Computed values

According to r2SCAN+rVV10 with HSE06 band edges, interstitial Ti in wurtzite CdS (space group P63mc) (in the growth that favours it most, with chemical potentials relative to the elements of -1.84 eV for Ti) (remark: not converged with the cell's size; a lower state may be missing; not checked against measurements) has a formation energy (charge +1, Fermi level at VBM) of 1.35 eV.
At the r2SCAN with HSE06 band edges level, Ta at an interstitial site in zinc-blende GeSi (in the growth that favours it most, with chemical potentials relative to the elements of -1.38 eV for Ta) (remark: a lower state may be missing; the defect may not keep this charge in a larger cell; an unsure finite-size correction; not checked against measurements) shows a formation energy (charge +3, Fermi level at VBM) of 4.92 eV.